| crystal | space group | case | functional | result |
|---|---|---|---|---|
| CdTe | No. 216 | under equibiaxial tensile strain in the (100) plane, relaxed along the normal | RPBE | true stress averaged over the two in-plane directions at ε_biax = 12% 3.31 GPa; true stress averaged over the two in-plane directions at ε_biax = 14% 3.76 GPa; true stress averaged over the two in-plane directions at ε_biax = 16% 4.24 GPa; true stress averaged over the two in-plane directions at ε_biax = 18% 4.74 GPa |
| Co | No. 194 | under equibiaxial tensile strain in the (0001) plane, relaxed along the normal | RPBE | true stress averaged over the two in-plane directions at ε_biax = 12% 21.8 GPa; true stress averaged over the two in-plane directions at ε_biax = 14% 21.3 GPa; true stress averaged over the two in-plane directions at ε_biax = 16% 20.2 GPa |
| BAs | F-43m | in biaxial tension in (110), equal strains in the plane, free along its normal | r²SCAN | true stress averaged over the two in-plane directions at ε_biax = 0.8% 2.84 GPa; true stress averaged over the two in-plane directions at ε_biax = 2% 6.77 GPa; true stress averaged over the two in-plane directions at ε_biax = 4% 12.5 GPa; true stress averaged over the two in-plane directions at ε_biax = 6% 17.2 GPa; true stress averaged over the two in-plane directions at ε_biax = 8% 20.8 GPa; true stress averaged over the two in-plane directions at ε_biax = 10% 23.6 GPa |
| ZnO | No. 186 | wurtzite, equibiaxial tensile strain in the (11-20) plane, out-of-plane stress relaxed | PBEsol | true stress averaged over the two in-plane directions at ε_biax = 16% 17.9 GPa |